Computed values

SnTa₂S₄Se₂ (C2/m, monoclinic)
functional: r2SCAN
remark: doubtful: it includes the strain energy of another functional's geometry
energy of formation: -0.83 eV/atom

Sr₂Cu₂PAs (P6̄m2, hexagonal)
functional: PBEsol
computed band gap: 0.00 eV

ScSbO₄ (Cmmm, orthorhombic)
functional: SCAN
hole mass (harmonic mean over directions): 1.675 m_e

Pd2AuIn4 (C2/m)
functional: LDA
remark: doubtful: it includes the strain energy of another functional's geometry
energy of formation: -0.38 eV/atom

Ti₃Ga (Pmmn, orthorhombic)
functional: PBEsol
energy of formation: -0.35 eV/atom

PbO (lead monoxide) (Pnma, orthorhombic), external pressure of 1 GPa
functional: r2SCAN+rVV10
remark: without LO-TO splitting
top optical phonon: 533 cm-1

Al₄N₃As (Pmm2, orthorhombic)
functional: PBEsol+D3(BJ)
volume: 12.3 Å³/atom

InBNP (Pmc2₁, orthorhombic)
functional: r2SCAN
volume: 13.8 Å³/atom

Sr₂SnS₄ (Ama2, orthorhombic)
functional: WC
remark: doubtful: it includes the strain energy of another functional's geometry
energy of formation: -1.45 eV/atom

SrCdSn (P6₃mc, hexagonal)
functional: HSE06
energy of formation: -0.59 eV/atom

Cu₂CdSiS₄ (Pmn2₁, orthorhombic), uniaxial strain ∥ [010]: -0.75%
functional: r2SCAN
static permittivity: 9.2

LiMgSeI (R3m)
functional: LDA
mean electron mass: 0.22 m_e